r²SCAN+rVV10 predicts that a ferroelectric Pca2_1 Hf₀.₅Zr₀.₅O₂(001) film sandwiched between Ti-terminated TiN(111) electrodes under short-circuit conditions (8 cation planes thick, ordered alloy, rock-salt TiN strained to fit the film, abrupt single-domain model, polarization counted from cubic fluorite, polarized from bottom to top, with one O moved from the film's outermost layer into the electrode at the bottom interface, one per 79 Å², neutral cell) (remark: not checked against measurements; an electrode reconstructed; the vacancy moved or changed its form; the defect is spread over several sites; the film became distorted at an interface) has a distance from the moved O to the nearest O (after relaxation) of 2.83 Å and a distance from the moved O to the nearest N (after relaxation) of 2.95 Å.